Compound, Symmetry, System, measured, Method, Remark, Result
delta-titanium nitride, -, biaxially strained by +1% in the (110) plane, -, MEAM (force field), -, strain energy per atom 3.536 meV per atom; mean in-plane stress σ∥ (positive = tensile) 5.817 GPa
L12 scandium trialuminide, -, -, -, DFT-LDA, -, DOS near EF (about ±0.2 eV) 0.318 states/eV per atom; average electron speed at the Fermi level 7.453 10⁵ m/s
tetragonal CsKH2F4, I422, -, -, SCAN, doubtful: the cell and its end members may not have kept one structure, mixing enthalpy with respect to I4/mcm KHF2 and I4/mcm CsHF2 32.34 meV per atom
tetragonal In2Ni, I4/mcm, -, -, MACE-MPA-0 (machine-learned potential), without LO-TO splitting, highest Γ-point phonon frequency 190 cm⁻¹
tetragonal ZrRuCoSi2, I-4m2, -, -, SevenNet-0 (machine-learned potential), -, E_form -0.80 eV atom⁻¹
fcc Ir, Fm-3m, +3% biaxial strain in the (001) plane, "unstrained Ir (fcc, Fm-3m): density 22.42 g/cm³ (293 K)", DFT (PBEsol), -, ρ 21.94 g cm⁻³; mean nearest-neighbour (NN) spacing 2.718 Å; shortest Ir–neighbor distance in the first coordination shell 2.718 Å; maximum distance from Ir to its first-shell neighbors 2.790 Å; relative change in the (001) interplanar spacing -2.358 %
half-Heusler ScPtSb, -, -, -, DFT (PBEsol), -, calculated band-gap energy 0.67 eV
rock-salt barium selenide, Fm-3m, -, "band gap 3.42 eV (NaCl type, single crystal, 2 K, indirect, X conduction band to Γ valence band)", GW (G0W0@PBE), -, calculated band-gap energy 3.10 eV